[ωB97X-D3(BJ)] vapor-phase ligand exchange between CrO₂Cl₂ and SiH₃N(CH₃)₂ giving CrO₂(N(CH₃)₂)Cl and SiH₃Cl: Cr-N bond length in the first product (bond formed by the reaction) = 1.75 Å, Mayer bond order of the new Cr-N bond in the first product = 1.11, Cr Hirshfeld charge (first product) = 0.68 e, d(Si–Cl) of the new bond in the second product = 2.05 Å, MBO of the newly formed Si–Cl bond in product 2 = 1.13, Hirshfeld atomic charge of Si in the second reaction product = 0.34 e